First-principles data

Q: What does r2SCAN meta-GGA give for Hf2CoSi2 [C2/m]?
A: The lattice constant a is 9.766 Å, the lattice constant b is 3.845 Å, the lattice constant c is 9.317 Å, the density is 10.21 g/cm³, the mean distance to the nearest neighbour is 2.438 Å and the β of the conventional cell is 118.6 °.

Q: What does SOGGA11 give for a K-for-Sr substitution in tetragonal CsSrBi [#129] (1 out of 8) (remark: doubtful)?
A: The calculated widest gap near the Fermi level is 1.096 eV.

Q: What does HSE06 hybrid DFT give for the (100) surface of SrNbO3 [I4/mcm] (8.5 Å film) (remark: doubtful: it includes the strain energy of another functional's geometry)?
A: The surface energy is 1.35 J/m2.

Task: estimate the DD-r²SCANH result for a Se-for-O substitution (5-fold site) in orthorhombic Cs3ReO4 [#44] (1 out of 16).
Answer: calculated widest gap near the Fermi level 3.747 eV and calculated gap between filled and empty levels 3.747 eV

Task: estimate the GGA-PBEsol result for the (1 0 0) orthorhombic Ca2MgPd2 surface [#71] (4.3 Å thick layer).
Answer: density of states within about 0.2 eV of the Fermi level 0.438 states/eV per atom

Task: estimate the HLE17 result for the (010) surface of MnPdTe4 [C2/m] (8.0 Å film).
Answer: work function 5.77 eV

Q: What does MACE-MPA-0 (machine-learned potential) give for Ti4FeZn [P4/mmm]?
A: The volume is 15.5 Å³/atom.

Task: estimate the mBEEF result for an O-for-N substitution (site 1 of 3) in hexagonal TaNb6C2N5 [#187] (x_O = 20%).
Answer: density of states within about 0.4 eV of the Fermi level 0.248 states/eV per atom

Q: What does HSE06 hybrid DFT give for neutral antisite Mg on the Ni sublattice in tetragonal Mg2Rh5NiB2 [#127] (40-atom supercell, referenced to the pure elements) (remark: doubtful: it includes the strain energy of another functional's geometry)?
A: The defect formation energy is -1.12 eV.

Task: estimate the DFT-LDA result for monoclinic In3GaAlAsSb4 [#6] (remark: doubtful: it includes the strain energy of another functional's geometry).
Answer: energy of formation -0.10 eV/atom

Task: estimate the TM result for a Bi-for-Mg substitution in tetragonal MgGa2Te4 [#82] (1 out of 5) (remark: doubtful: it includes the strain energy of another functional's geometry).
Answer: substitution energy 2.79 eV

Task: estimate the HSE06 hybrid DFT result for a Ni-for-Co substitution in cubic ScZrRuCo [#216] (1 out of 8).
Answer: density of states within about 0.4 eV of the Fermi level 0.350 states/eV per atom, spin polarisation near the Fermi level 9.45 %, net spin moment of the cell 4.588 μB and largest spin moment on one atom 1.627 μB

Q: What does HSEsol give for neutral antisite Ti on the Cu sublattice (12-fold site) in hexagonal Ti3Cu4Si2 [#189] (27-atom simulation cell)?
A: The density of states within about 0.4 eV of the Fermi level is 0.423 states/eV per atom.

Q: What does GGA-PBEsol give for the (11-20) rhombohedral Fe2Ni5 surface [#166] (6.1 Å thick layer)?
A: The work function is 4.50 eV.

Q: What does SevenNet-0 (machine-learned potential) give for the (10-10) trigonal Sc3NiAu2 surface [#164] (8.0 Å thick layer)?
A: The surface energy is 0.93 J/m2.

Task: estimate the GGA-PBEsol result for the (11-20) surface of HgBiAs [R3m] (6.0 Å film).
Answer: surface energy 0.37 J/m2

Task: estimate the r2SCAN meta-GGA result for the (0 1 0) monoclinic Ti2HgBr4 surface [#12] (8.6 Å thick layer).
Answer: electron affinity 4.06 eV

Task: estimate the GGA-PBEsol result for Cd substituting for In in CuInBrI3 [P1] (1 in 5).
Answer: substitution energy 0.58 eV

Q: What does r²SCAN+rVV10 give for a sheet of Ge4Se3Te [P21/m] (2 layers)?
A: The cleavage energy is 0.46 J/m2.

Q: What does BLYP give for tetragonal SrMg2SnSi [#107] (remark: doubtful: it includes the strain energy of another functional's geometry)?
A: The energy of formation is -0.36 eV/atom.

Q: What does HSE06 hybrid DFT give for a neutral missing Ru atom in rhombohedral RuGaF6 [#148] (32-atom supercell, referenced to the pure elements) (remark: doubtful: it includes the strain energy of another functional's geometry)?
A: The defect formation energy is 5.15 eV.

Task: estimate the GGA-PBEsol result for a neutral missing Zr atom (next to 6 Mg and 6 Zr) in tetragonal Mg4Zr5 [#139] (Zr-rich environment, 27 atoms per supercell).
Answer: defect formation energy 1.75 eV

Task: estimate the r2SCAN meta-GGA result for monoclinic SbGaTe3 [#11] (remark: doubtful: it includes the strain energy of another functional's geometry).
Answer: energy of formation -0.22 eV/atom

Task: estimate the r2SCAN meta-GGA result for tetragonal TaW4 [#87].
Answer: density of states within about 0.4 eV of the Fermi level 0.360 states/eV per atom

Task: estimate the rMS-RPBEl result for neutral antisite Zr on the Cu sublattice in tetragonal ZrRhCuSi2 [#119] (25-atom simulation cell).
Answer: density of states within about 0.4 eV of the Fermi level 0.338 states/eV per atom

Q: What does r2SCAN meta-GGA give for trigonal RbCdInBr6 [#149]?
A: The energy of formation is -1.38 eV/atom.

Q: What does GGA-PBEsol give for the (10-10) hexagonal In3P2As surface [#186] (3.6 Å thick layer)?
A: The calculated smallest direct gap is 1.550 eV.

Task: estimate the r2SCAN meta-GGA result for neutral antisite Cr on the Hf sublattice in cubic HfZrCr4 [#216] (24-atom simulation cell).
Answer: mean outward shift of the defect site's first shell of neighbours -0.014 Å and largest shift of a host atom 0.043 Å

Task: estimate the DSH result for rhombohedral Na2TiTeO6 [#146].
Answer: calculated widest gap near the Fermi level 6.348 eV and calculated gap between filled and empty levels 6.348 eV

Task: estimate the revTPSS result for monoclinic RbAg3Se2 [#12] (remark: doubtful: it includes the strain energy of another functional's geometry).
Answer: energy of formation -0.39 eV/atom

Task: estimate the rVV10 result for a P-for-Se substitution (next to 2 Hf and 1 V) in monoclinic Hf2ZrV2Se10 [#12] (x_P = 5%).
Answer: largest spin moment on one atom 1.335 μB

Q: What does DFT-LDA give for a (100) surface slab of SrScIn (~7 Å thick, indexed on the ordered crystal's axes, outermost In replaced by Sn)?
A: The work function is 3.38 eV.